Calculated properties

Formula	Symmetry	Method	Result
Li2Ge3ON4	Pca21	r2SCAN+rVV10	formation energy -0.85 eV/atom
La3YI2O12Cl2	P21212	r2SCAN	calculated band gap 3.50 eV
YAlSi	Cmcm	r2SCAN	density 4.07 g/cm³; energy above competing phases -12 meV/atom; cohesive energy 4.80 eV/atom; states at Fermi level 0.28 per eV per atom
BiInSe3	R3m	r2SCAN+rVV10	volume 27.2 Å³/atom